Computed values

[r2SCAN+D3(BJ)-ATM] Ti3Ru4Al [I4/mmm], (100)-oriented surface, d_slab = 8.6 Å: surface energy = 3.01 J/m²
[r2SCAN] In3Ga2AlN6 [R3], N-site O (site 1 of 4), 16.7% O substitution: lattice constant a = 5.755 Å, lattice constant c = 16.82 Å, mean distance from the doped site to its 4 nearest neighbours = 2.107 Å, change in volume per atom = 0.974 %